Calculated properties

otherwise hydrogen-covered silicon (001)-(2×1) surface with a germanium top layer, reaction SnH2* → Sn* + H2(g) (elimination from an adsorbed fragment; the group's H leaves with one of its own H atoms) bridging neighbouring atoms of two dimers in one row (Ge and Ge), 2.36 nm² simulation cell by r2SCAN+rVV10 -> TS distance between the two H atoms that become bonded 1.39 Å, TS bond length of the shorter of the two Sn–H bonds that are cleaved 1.78 Å, TS bond length of the longer of the two Sn–H bonds that are cleaved 1.92 Å, lower bound on ν_imag at the transition state 1223 cm-1
model SiOCH: methylated a-SiO₂, 2.8 Si-CH₃ nm⁻², 1.4 OH nm⁻², reaction O-H* + HBpin → O-B(pin)* + H2 (HBpin = pinacolborane), 1.45 nm² periodic slab model by r2SCAN+rVV10 (remark: one patch of a glass that a learned potential made; the slab may have a lower form) -> H-H separation at the saddle point (bond formed in the reaction) 1.07 Å, d_TS(B–O) of the bond formed in the reaction 1.62 Å, O–H separation at the saddle point for the bond that breaks 1.19 Å, B–H separation at the saddle point for the bond that breaks 1.36 Å, lower bound on ν_imag of the transition state 1322 cm-1, ZPE(TS) − ZPE(separated reactants) -0.10 eV
biaxially strained H-covered Si(001)-(2×1), ε = −3.0%, reaction H* + H* → H2(g) (recombinative desorption) at the two atoms of one dimer (Si-H and Si-H), 2.22 nm² simulation cell by r2SCAN+rVV10 -> TS distance between the two H atoms that become bonded 0.99 Å, TS bond length of the shorter of the two Si–H bonds that are cleaved 1.67 Å, TS bond length of the longer of the two Si–H bonds that are cleaved 2.10 Å, lower bound on ν_imag at the transition state 924 cm-1